Hf3Nb3Sn2 (R-3)
functional: DFT-PBEsol
formation energy from the elements: -0.25 eV/atom

Sr3Fe2GaO9 (P-3m1), Zn-on-Fe substitution, sublattice concentration 1/6
functional: DFT-r2SCAN
remark: doubtful
spin polarisation of the electronic states near the Fermi level: -7.25 %

Ca2MgAu (P4/mmm)
functional: DFT-r2SCAN
unit cell dimension a: 3.635 angstrom
cell length c: 8.261 angstrom

RuPtNi2Al2 (P4mm), neutral missing Ru atom, cell size N_atoms = 24
functional: AM05
density of electronic states g(E) within roughly 0.4 eV on either side of the Fermi level: 0.790 states/eV per atom